Within PET-OMat-S (machine-learned potential), Sc4NiPt2Cu (space group R-3m) is found to have a G$_{H}$ of 40.25 GPa, a modulus of elasticity (Hill average) of 108.2 GPa, an elastic stiffness coefficient c$_{11}$ of 178.4 GPa, an elastic stiffness coefficient c$_{12}$ of 89.04 GPa, an elastic stiffness coefficient c$_{13}$ of 79.06 GPa and an elastic stiffness coefficient c$_{33}$ of 187.9 GPa.

Within PET-OMat-S (machine-learned potential), Ga2Al2NP3 (space group P3m1) is found to have a G$_{H}$ of 47.58 GPa, a modulus of elasticity (Hill average) of 121.1 GPa, an elastic stiffness coefficient c$_{11}$ of 148.3 GPa, an elastic stiffness coefficient c$_{12}$ of 62.60 GPa, an elastic stiffness coefficient c$_{13}$ of 45.19 GPa and an elastic stiffness coefficient c$_{33}$ of 200.0 GPa.

Within PET-OMAD-S (machine-learned potential), Ga$_{5}$Al$_{3}$P$_{8}$ (space group No. 160) is found to have a G$_{H}$ of 44.05 GPa, a modulus of elasticity (Hill average) of 111.7 GPa, an elastic stiffness coefficient c$_{11}$ of 147.2 GPa, an elastic stiffness coefficient c$_{12}$ of 50.54 GPa, an elastic stiffness coefficient c$_{13}$ of 41.75 GPa and an elastic stiffness coefficient c$_{33}$ of 157.2 GPa.

Within r2SCAN meta-GGA, RbCuC$_{2}$ (space group No. 131) is found to have a G$_{H}$ of 13.99 GPa, a modulus of elasticity (Hill average) of 36.47 GPa, an elastic stiffness coefficient c$_{11}$ of 171.5 GPa, an elastic stiffness coefficient c$_{12}$ of 4.35 GPa and an elastic stiffness coefficient c$_{13}$ of 8.53 GPa.

Within PET-OMat-S (machine-learned potential), Y$_{3}$PdAg$_{2}$ (space group No. 123) is found to have a G$_{H}$ of 20.21 GPa, a modulus of elasticity (Hill average) of 55.21 GPa, an elastic stiffness coefficient c$_{11}$ of 83.03 GPa, an elastic stiffness coefficient c$_{12}$ of 58.11 GPa, an elastic stiffness coefficient c$_{13}$ of 62.58 GPa and an elastic stiffness coefficient c$_{33}$ of 87.28 GPa.

Within MACE-MPA-0 (machine-learned potential), Pd8AuGe2 (space group C2/m) is found to have a G$_{H}$ of 40.24 GPa, a modulus of elasticity (Hill average) of 110.1 GPa, a ν$_{VRH}$ of 0.368, a polycrystalline P-wave velocity of 4.101 km s⁻¹, a polycrystalline transverse sound velocity of 1.873 km s⁻¹ and a Debye temperature from elastic wave velocities of 250.9 K.

SrCd$_{2}$As$_{2}$ (space group No. 164) was studied in r2SCAN meta-GGA, where its G$_{H}$ equals 31.86 GPa, its modulus of elasticity (Hill average) equals 79.70 GPa, its elastic stiffness coefficient c$_{11}$ equals 105.9 GPa, its elastic stiffness coefficient c$_{12}$ equals 33.79 GPa and its elastic stiffness coefficient c$_{13}$ equals 28.90 GPa.

KCoO$_{2}$ (space group No. 194) was studied in PET-OMat-S (machine-learned potential), where its G$_{H}$ equals 71.37 GPa, its modulus of elasticity (Hill average) equals 179.2 GPa, its elastic stiffness coefficient c$_{11}$ equals 240.3 GPa, its elastic stiffness coefficient c$_{12}$ equals 64.43 GPa, its elastic stiffness coefficient c$_{13}$ equals 58.47 GPa and its elastic stiffness coefficient c$_{33}$ equals 254.1 GPa.

LiSnNO (space group No. 59) was studied in GGA-PBEsol, where its G$_{H}$ equals 74.89 GPa, its modulus of elasticity (Hill average) equals 184.5 GPa, its ν$_{VRH}$ equals 0.232, its polycrystalline P-wave velocity equals 5.952 km s⁻¹ and its polycrystalline transverse sound velocity equals 3.517 km s⁻¹.

Within PET-MAD-S 1.6 (machine-learned potential), VTa$_{5}$C$_{6}$ (space group No. 12) is found to have a G$_{H}$ of 147.0 GPa, a modulus of elasticity (Hill average) of 370.5 GPa, a ν$_{VRH}$ of 0.260, a polycrystalline P-wave velocity of 5.859 km s⁻¹, a polycrystalline transverse sound velocity of 3.335 km s⁻¹ and a Debye temperature from elastic wave velocities of 499.9 K.

Within PET-OMat-S (machine-learned potential), RePd2Co (space group I4/mmm) is found to have a G$_{H}$ of 101.6 GPa, a modulus of elasticity (Hill average) of 264.5 GPa, an elastic stiffness coefficient c$_{11}$ of 291.7 GPa, an elastic stiffness coefficient c$_{12}$ of 198.9 GPa, an elastic stiffness coefficient c$_{13}$ of 167.6 GPa and an elastic stiffness coefficient c$_{33}$ of 348.3 GPa.

Ir$_{4}$P$_{4}$Se$_{3}$S (space group No. 146) was studied in PET-OMat-S (machine-learned potential), where its G$_{H}$ equals 118.0 GPa, its modulus of elasticity (Hill average) equals 289.7 GPa, its elastic stiffness coefficient c$_{11}$ equals 321.3 GPa, its elastic stiffness coefficient c$_{12}$ equals 86.13 GPa, its elastic stiffness coefficient c$_{13}$ equals 117.2 GPa and its elastic stiffness coefficient c$_{33}$ equals 312.1 GPa.

Within PET-MAD-S 1.6 (machine-learned potential), CsRbCd$_{2}$Bi$_{2}$ (space group No. 99) (at the lattice parameters of CsRbMg$_{2}$Bi$_{2}$) is found to have a G$_{H}$ of 10.02 GPa, a modulus of elasticity (Hill average) of 25.17 GPa, an elastic stiffness coefficient c$_{11}$ of 38.87 GPa, an elastic stiffness coefficient c$_{12}$ of 5.71 GPa, an elastic stiffness coefficient c$_{13}$ of 11.42 GPa and an elastic stiffness coefficient c$_{33}$ of 22.43 GPa.

Within MACE-MPA-0 (machine-learned potential), Ta$_{3}$SnC (space group No. 63) is found to have a G$_{H}$ of 70.15 GPa, a modulus of elasticity (Hill average) of 186.5 GPa, a ν$_{VRH}$ of 0.329, a polycrystalline P-wave velocity of 4.441 km s⁻¹, a polycrystalline transverse sound velocity of 2.241 km s⁻¹ and a Debye temperature from elastic wave velocities of 296.8 K.

NaLa2TlSe3S (space group C2/m) (C2/m order with 50% unlike pairs) was studied in PET-MAD-S 1.6 (machine-learned potential), where its G$_{H}$ equals 19.83 GPa, its modulus of elasticity (Hill average) equals 50.27 GPa, its highest Γ-point phonon frequency of the simulation cell equals 210.1 cm^-1, its energy relative to the ordered Pm structure equals 7.658 meV/atom, its ν$_{VRH}$ equals 0.267 and its polycrystalline P-wave velocity equals 3.418 km s⁻¹.

Within PET-OMat-S (machine-learned potential), Zr3PdNi3P4 (space group Pm) is found to have a G$_{H}$ of 76.06 GPa, a modulus of elasticity (Hill average) of 195.0 GPa, a ν$_{VRH}$ of 0.282, a polycrystalline P-wave velocity of 6.130 km s⁻¹, a polycrystalline transverse sound velocity of 3.379 km s⁻¹ and a Debye temperature from elastic wave velocities of 450.5 K.

Within PET-OMat-S (machine-learned potential), UCoP2 (space group I4/mmm) is found to have a G$_{H}$ of 70.20 GPa, a modulus of elasticity (Hill average) of 177.4 GPa, an elastic stiffness coefficient c$_{11}$ of 227.2 GPa, an elastic stiffness coefficient c$_{12}$ of 52.56 GPa, an elastic stiffness coefficient c$_{13}$ of 104.5 GPa and an elastic stiffness coefficient c$_{33}$ of 151.1 GPa.

Zr4Mo2C3 (space group P3m1) was studied in PET-OMat-S (machine-learned potential), where its G$_{H}$ equals 44.93 GPa, its modulus of elasticity (Hill average) equals 123.2 GPa, its elastic stiffness coefficient c$_{11}$ equals 292.9 GPa, its elastic stiffness coefficient c$_{12}$ equals 87.51 GPa, its elastic stiffness coefficient c$_{13}$ equals 99.73 GPa and its elastic stiffness coefficient c$_{33}$ equals 272.1 GPa.

Within PET-OMAD-S (machine-learned potential), monoclinic InGaAl2BAs5 (space group #8) is found to have a G$_{H}$ of 39.33 GPa, a modulus of elasticity (Hill average) of 99.43 GPa, a ν$_{VRH}$ of 0.264, an estimated Vickers hardness (empirical correlation) of 5.939 GPa, a polycrystalline P-wave velocity of 5.062 km s⁻¹ and a polycrystalline transverse sound velocity of 2.867 km s⁻¹.

Within GGA-PBEsol, Li$_{3}$AcSb$_{2}$ (space group No. 164) (at the lattice parameters of Li$_{3}$AcBi$_{2}$) is found to have a G$_{H}$ of 26.55 GPa, a modulus of elasticity (Hill average) of 63.17 GPa, an elastic stiffness coefficient c$_{11}$ of 75.58 GPa, an elastic stiffness coefficient c$_{12}$ of 10.74 GPa and an elastic stiffness coefficient c$_{13}$ of 14.05 GPa.

Within SevenNet-l3i5 (machine-learned potential), LaYAg3Zn (space group Cm) is found to have a G$_{H}$ of 14.42 GPa, a modulus of elasticity (Hill average) of 40.12 GPa, a ν$_{VRH}$ of 0.391, a polycrystalline P-wave velocity of 3.308 km s⁻¹, a polycrystalline transverse sound velocity of 1.399 km s⁻¹ and a Debye temperature from elastic wave velocities of 165.2 K.

Cu$_{2}$In$_{2}$SnSb (space group No. 160) was studied in r2SCAN meta-GGA, where its G$_{H}$ equals 19.55 GPa, its modulus of elasticity (Hill average) equals 53.76 GPa, its elastic stiffness coefficient c$_{11}$ equals 100.2 GPa, its elastic stiffness coefficient c$_{12}$ equals 56.51 GPa, its elastic stiffness coefficient c$_{13}$ equals 60.30 GPa and its elastic stiffness coefficient c$_{33}$ equals 90.49 GPa.

Within MACE-MPA-0 (machine-learned potential), HfRh$_{4}$In$_{2}$Si (space group No. 123) is found to have a G$_{H}$ of 49.79 GPa, a modulus of elasticity (Hill average) of 136.2 GPa, an elastic stiffness coefficient c$_{11}$ of 221.5 GPa, an elastic stiffness coefficient c$_{12}$ of 144.9 GPa, an elastic stiffness coefficient c$_{13}$ of 146.8 GPa and an elastic stiffness coefficient c$_{33}$ of 231.5 GPa.

AgCu$_{5}$ (space group No. 155) was studied in PET-OMat-S (machine-learned potential), where its G$_{H}$ equals 36.07 GPa, its modulus of elasticity (Hill average) equals 99.08 GPa, its elastic stiffness coefficient c$_{11}$ equals 179.3 GPa, its elastic stiffness coefficient c$_{12}$ equals 119.5 GPa, its elastic stiffness coefficient c$_{13}$ equals 90.79 GPa and its elastic stiffness coefficient c$_{33}$ equals 213.2 GPa.

Within vdW-DF2, LaCuCdAs2 (space group P3m1) is found to have a G$_{H}$ of 21.93 GPa, a modulus of elasticity (Hill average) of 56.73 GPa, an elastic stiffness coefficient c$_{11}$ of 98.67 GPa, an elastic stiffness coefficient c$_{12}$ of 26.02 GPa and an elastic stiffness coefficient c$_{13}$ of 24.24 GPa.

Within MACE-MPA-0 (machine-learned potential), PbTeO$_{3}$ (space group No. 14) is found to have a G$_{H}$ of 12.50 GPa, a modulus of elasticity (Hill average) of 30.75 GPa, a ν$_{VRH}$ of 0.231, a polycrystalline P-wave velocity of 2.336 km s⁻¹, a polycrystalline transverse sound velocity of 1.382 km s⁻¹ and a Debye temperature from elastic wave velocities of 169.5 K.

Within SevenNet-l3i5 (machine-learned potential), Cs$_{2}$Ru$_{4}$As$_{3}$P (space group No. 38) is found to have a G$_{H}$ of 21.11 GPa, a modulus of elasticity (Hill average) of 54.72 GPa, a ν$_{VRH}$ of 0.296, a polycrystalline P-wave velocity of 3.421 km s⁻¹, a polycrystalline transverse sound velocity of 1.842 km s⁻¹ and a Debye temperature from elastic wave velocities of 210.2 K.

In$_{2}$AlSbAs$_{2}$ (space group No. 44) was studied in GGA-PBEsol, where its G$_{H}$ equals 26.87 GPa, its modulus of elasticity (Hill average) equals 69.27 GPa, its ν$_{VRH}$ equals 0.289, its estimated Vickers hardness (empirical correlation) equals 4.058 GPa, its polycrystalline P-wave velocity equals 4.196 km s⁻¹ and its polycrystalline transverse sound velocity equals 2.286 km s⁻¹.

Within SevenNet-0 (machine-learned potential), SrWO4 (space group I41/amd) (on the lattice of BaWO4) is found to have a G$_{H}$ of 11.62 GPa, a modulus of elasticity (Hill average) of 30.12 GPa, an elastic stiffness coefficient c$_{11}$ of 41.78 GPa, an elastic stiffness coefficient c$_{12}$ of 3.12 GPa, an elastic stiffness coefficient c$_{13}$ of 21.49 GPa and an elastic stiffness coefficient c$_{33}$ of 65.97 GPa.

Within PET-OMat-S (machine-learned potential), TiTcPtAl (space group No. 216) is found to have a G$_{H}$ of 104.2 GPa, a modulus of elasticity (Hill average) of 266.1 GPa, an elastic stiffness coefficient c$_{11}$ of 341.3 GPa, an elastic stiffness coefficient c$_{12}$ of 127.9 GPa, an elastic stiffness coefficient c$_{44}$ of 102.5 GPa and a ν$_{VRH}$ of 0.277.

CdZn$_{3}$S$_{3}$Se (space group No. 8) (at the lattice parameters of MgZn$_{3}$S$_{3}$Se) was studied in r2SCAN meta-GGA, where its G$_{H}$ equals 26.95 GPa, its modulus of elasticity (Hill average) equals 72.54 GPa, its ν$_{VRH}$ equals 0.346, its polycrystalline P-wave velocity equals 4.894 km s⁻¹ and its polycrystalline transverse sound velocity equals 2.376 km s⁻¹.

Hf$_{2}$N$_{2}$Se (space group No. 194) was studied in SevenNet-l3i5 (machine-learned potential), where its G$_{H}$ equals 57.23 GPa, its modulus of elasticity (Hill average) equals 152.5 GPa, its elastic stiffness coefficient c$_{11}$ equals 244.9 GPa, its elastic stiffness coefficient c$_{12}$ equals 142.2 GPa, its elastic stiffness coefficient c$_{13}$ equals 94.57 GPa and its elastic stiffness coefficient c$_{33}$ equals 224.2 GPa.